Formula	Method	Remark	Result
aqueous equilibrium [Hf(H2O)8]⁴⁺ ⇌ [Hf(OH)(H2O)7]³⁺ + H⁺	LC-ωPBE-D3(BJ)/SMD//B3LYP-D4 with no outer waters and a literature proton hydration energy	the same calculation in ωB97M-V/SMD missed its lab check; the method's mean absolute error on like measurements is 4.1 log units	acid dissociation constant (pKa) at 25 °C -5.4
the aqueous equilibrium [VO2(OH)2]⁻ ⇌ [VO3(OH)]²⁻ + H⁺	r²SCAN-D4/SMD//B3LYP-D4 with 12 explicit outer waters	the same calculation in ωB97M-V/SMD missed its lab check; the method's mean absolute error on like measurements is 2.6 log units	acid dissociation constant (pKa) at 25 °C 5.8
aqueous equilibrium [Bi(NH3)2(H2O)6]³⁺ ⇌ [Bi(NH3)2(OH)(H2O)3]²⁺ + 2 H2O + H⁺	ωB97M-V/C-PCM//B3LYP-D4 with no outer waters and a literature proton hydration energy	the same calculation in ωB97M-V/SMD missed its lab check	acid dissociation constant (pKa) at 25 °C -6.2
reaction [Cr(OH)₂(H₂O)₄]⁺(aq) ⇌ [Cr(OH)₃(H₂O)₃](aq) + H⁺(aq)	PBE0-D3(BJ)/SMD//B3LYP-D4 with no outer waters and a literature proton hydration energy	the same calculation in ωB97M-V/SMD missed its lab check; the method's mean absolute error on like measurements is 4.1 log units	acid dissociation constant (pKa) at 25 °C 8.5
acid dissociation [WO(OH)₂(H₂O)₃]²⁺ ⇌ [WO₂(OH)(H₂O)₃]⁺ + H⁺ in water	r²SCAN-D4/SMD//B3LYP-D4 with 12 explicit outer waters	the same calculation in ωB97M-V/SMD missed its lab check; the method's mean absolute error on like measurements is 2.6 log units	acid dissociation constant (pKa) at 25 °C -6.1
[AsO(OH)₃] = [AsO₂(OH)₂]⁻ + H⁺ in aqueous solution	r²SCAN-D4/SMD//B3LYP-D4 with 12 explicit outer waters	the same calculation in ωB97M-V/SMD missed its lab check; the method's mean absolute error on like measurements is 2.6 log units	acid dissociation constant (pKa) at 25 °C 2.1
dissociation of [Sn(OH)₅(H₂O)]⁻ into [Sn(OH)₆]²⁻ and H⁺ in water	PBE0-D3(BJ)/SMD//B3LYP-D4 with no outer waters and a literature proton hydration energy	the same calculation in ωB97M-V/SMD missed its lab check; the method's mean absolute error on like measurements is 4.1 log units	acid dissociation constant (pKa) at 25 °C 13.2
[CoCl₃(H₂O)₃] = [CoCl₃(OH)(H₂O)₂]⁻ + H⁺ in aqueous solution	ωB97M-V/SMD//B3LYP-D4 with no outer waters and a literature proton hydration energy	this method missed its lab check; the method's mean absolute error on like measurements is 4.1 log units; a closed shell was kept, though an open one is lower	acid dissociation constant (pKa) at 25 °C 5.7; standard reaction Gibbs energy at 25 °C 32.3 kJ mol⁻¹